Computed values

Within MACE-MPA-0 (machine-learned potential), Hf2N2Se [Immm] is found to have a formation energy of -1.66 eV per atom.
Within DFT (PBEsol), monoclinic Tl$_4$Pt$_2$S$_2$TeSe [Cm] is found to have a formation energy of -0.31 eV per atom.
Within PET-OMAD-S (machine-learned potential), PdPt3Al8 [Pm-3m] is found to have a formation energy of -0.79 eV per atom.
tetragonal Be$_2$CuAlTe$_4$ [I$\bar{4}$2m] was studied in DFT (PBEsol), where its formation energy equals -0.30 eV per atom.
Within optB86b-vdW, Y3Ga2InN6 [C2/m] (remark: doubtful: it includes the strain energy of another functional's geometry) is found to have a formation energy of -0.92 eV per atom.
monoclinic Hf$_2$ZrSeS$_5$ [Cm] was studied in r2SCAN meta-GGA, where its formation energy equals -1.72 eV per atom.
cubic TiTaMo$_2$ [F$\bar{4}$3m] was studied in vdW-DF2 (remark: doubtful: it includes the strain energy of another functional's geometry), where its formation energy equals -0.03 eV per atom.
Within MS1, monoclinic MgCd$_3$S$_3$Se [Pm] is found to have a formation energy of -0.86 eV per atom.
TiIrRhCd [F-43m] was studied in PET-OMat-S (machine-learned potential), where its formation energy equals -0.45 eV per atom.
Within r2SCAN+rVV10, HPbSI [C2/m] is found to have a formation energy of -0.64 eV per atom.
Within r2SCAN meta-GGA, orthorhombic WRu$_2$Cu [Ama2] is found to have a formation energy of 0.10 eV per atom.
Within HSE06 hybrid DFT, La2CuSi [Pmm2] (remark: doubtful: it includes the strain energy of another functional's geometry) is found to have a formation energy of -0.39 eV per atom.
cubic Lu$_2$Sn$_2$O$_7$ [Fd$\bar{3}$m] was studied in r2SCAN meta-GGA, where its formation energy equals -2.80 eV per atom.
CdHgZn2Se3Te [P1] was studied in r2SCAN meta-GGA, where its formation energy equals -0.61 eV per atom.
SrAu2SiS3Se [P1] was studied in PET-MAD-S 1.6 (machine-learned potential), where its formation energy equals -0.92 eV per atom.
hexagonal Na$_3$Ba$_3$P$_2$Sb [P$\bar{6}$2m] was studied in mBEEF (remark: doubtful: the cell isn't fully relaxed), where its formation energy equals -0.96 eV per atom.
Within DFT-LDA, orthorhombic TiCu$_2$ [Cmcm] (remark: doubtful: it includes the strain energy of another functional's geometry) is found to have a formation energy of -0.12 eV per atom.
Within DFT (PBEsol), cubic MgCu$_4$Zn [F$\bar{4}$3m] is found to have a formation energy of -0.07 eV per atom.
monoclinic Lu$_2$TaBiO$_8$ [C2] was studied in SevenNet-0 (machine-learned potential), where its formation energy equals -2.67 eV per atom.
MgAgSe2O6 [C2/m] was studied in HSE06 hybrid DFT, where its formation energy equals -0.97 eV per atom.
hexagonal W$_4$MoC$_5$ [P$\bar{6}$m2] was studied in r2SCAN+SOC, where its formation energy equals -0.21 eV per atom.
Within WC, tetragonal Co$_2$B [I4/mcm] (remark: doubtful: it includes the strain energy of another functional's geometry) is found to have a formation energy of -0.29 eV per atom.
rhombohedral IrNiSn$_4$ [R$\bar{3}$m] was studied in PET-OMat-S (machine-learned potential), where its formation energy equals -0.23 eV per atom.
Within r2SCAN meta-GGA, CuAg [I41/amd] is found to have a formation energy of 0.13 eV per atom.